Simulation summary

1. SrMgCdP2 (space group P21/m): DFT (PBEsol) V/N 22.9 Å^3/atom
2. Ba₄IrO₇ (space group P-1, #2): DFT (r2SCAN) G-modulus 20 GPa, Young's modulus 56 GPa
3. Ba9Ge3N10 (space group P63/m), compare: mixture: PBEsol against the same mixture relaxed again E(compound) − E(competing-phase mixture) in PBEsol 80 meV per atom
4. Ba₃AlAs₃ (space group Cmce, #64): r2SCAN+rVV10 E_form -1.29 eV atom⁻¹
5. β-CsBiS₂: DFT (r2SCAN) E_form -0.89 eV atom⁻¹
6. W₆OBr₃Cl₇ (space group R32, #155): r2SCAN+rVV10 G-modulus 12 GPa, Young's modulus 29 GPa
7. K₃Au (space group Cmcm, #63), compare: mixture: DFT-LDA LDA equilibrium volume 40.69 Å^3/atom, LDA-calculated formation enthalpy ΔHf at 0 K -0.110 eV atom⁻¹
8. La₃Sc₂Al₂BO₁₂ (space group I4₁/acd, #142): hybrid DFT (HSE06) calculated direct gap Eg^dir 4.28 eV, density ρ 5.17 g/cm³
9. ScZrAgGa (space group F-43m, #216): DFT (r2SCAN) G-modulus 24 GPa, Young's modulus 67 GPa
10. La₄GeS₂ (space group Cmcm, #63), (023)-oriented surface: DFT (r2SCAN) work function φ 2.64 eV
11. CsInSe2 (space group R-3m), no spin: r2SCAN+rVV10 density ρ 5.59 g/cm³, cohesion energy 3.24 eV atom⁻¹
12. BiCuSnO2S (space group P4/nmm): rev-vdW-DF2 density ρ 7.52 g/cm³
13. Ti₉O₁₇ (space group C2/m, #12): DFT (r2SCAN) G-modulus 66 GPa, Young's modulus 171 GPa
14. Na3CuMgMo3O12 (space group Ia-3): hybrid DFT (HSE06) calculated electronic band gap 2.56 eV
15. Na2Sr2(O2)3 (space group I213): DFT (r2SCAN) total magnetic moment per atom 0.00 Bohr magnetons per atom
16. Si₁₂C₁₁ (space group C222, #21): DD-r2SCANH calculated electronic band gap 1.90 eV
17. W₅N₈ (space group P6₃/mmc, #194), interstitial hydrogen (Hᵢ): DFT (r2SCAN) Eb of one added H atom 2.12 eV, relaxation volume of one H interstitial 1.3 Å3, change in total cell magnetisation on addition of one hydrogen atom 0.00 μB
18. AgZn₂GaTe₄ (space group I-42m, #121): hybrid DFT (HSE06) calculated direct gap Eg^dir 1.66 eV
19. CeHf₇O₁₆ (space group P1, #1): DFT (r2SCAN) electronic part of the relative permittivity at the r²SCAN level 5.03
20. SbAs₃Se₆ (space group P2₁/m, #11): HSE06+D3 V/N 23.6 Å^3/atom
21. BiMn3(IO3)(SeO3)7 (space group P1): DFT (r2SCAN) density ρ 4.28 g/cm³, decomposition energy (negative if stable) 51 meV per atom, cohesion energy 3.80 eV atom⁻¹
22. Lu₃Ru₄Ge₁₃ (space group Pm-3n, #223): DFT (PBEsol) E_form -0.45 eV atom⁻¹
23. PbZn₂(PO₄)₂ (space group P2₁/c, #14): DFT (r2SCAN) G-modulus 19 GPa, Young's modulus 52 GPa
24. Zr11N12 (space group R-3m), (0001) surface: DFT (r2SCAN) work function φ 6.48 eV
25. Cs₅As₃O₁₀ (space group P2₁2₁2₁, #19): hybrid DFT (HSE06) calculated electronic band gap 5.33 eV
26. LiBaN (space group P4₂/mmc, #131), (101)-oriented surface: DFT (r2SCAN) E_surf 0.52 J/m²
27. Y₃Sc₇O₁₄ (space group P1, #1): DFT (r2SCAN) E_form -3.73 eV atom⁻¹
28. Y₂Mg₂NiCuBi₄ (space group R3m, #160): HSE06+D3 E_form -0.61 eV atom⁻¹
29. Tl₄ZrO₄ (space group P-1, #2): DFT (r2SCAN) E_form -1.58 eV atom⁻¹
30. Hf₂ZrCN₂ (space group P6₃/mmc, #194): DFT (r2SCAN) density ρ 11.20 g/cm³, decomposition energy (negative if stable) 3 meV per atom, cohesion energy 7.63 eV atom⁻¹, total DOS at the Fermi energy 0.14 per eV per atom
31. Cu₃AsTe₄ (space group Pmn2₁, #31): DFT (r2SCAN) density ρ 6.10 g/cm³, decomposition energy (negative if stable) 18 meV per atom, cohesion energy 3.01 eV atom⁻¹, total DOS at the Fermi energy 0.42 per eV per atom
32. YHf₂O₅Cl (space group P2₁/c, #14): r2SCAN+rVV10 E_form -3.72 eV atom⁻¹